Computed values

β-Si3N4(0001) with 6.0 OH and 6.0 NH per nm², after replacing 2.0 OH per nm² by Cl, reaction OH(surface) + HCl(g) → Cl(surface) + H2O(g), 1.50 nm² supercell
functional: rev-vdW-DF2//r2SCAN+rVV10
remark: not checked against measurements; the starting surface has a lower form
avg. reaction energy, zero to current coverage: 0.23 eV
average reaction energy from 0.7 per nm² to this coverage: 0.20 eV

rearranged fluorinated wurtzite ZnO(10-10) with surface F, after 2.2 O/nm² are each replaced by 2 F, reaction O(surface) + 2 HF(g) → 2 F(surface) + H2O(g), 1.34 nm² supercell
functional: RPBE//r2SCAN+rVV10
remark: not checked against measurements; a rebuilt layer, which a real surface needn't reach
avg. reaction energy, zero to current coverage: -0.83 eV
average reaction energy from 1.5 per nm² to this coverage: -0.51 eV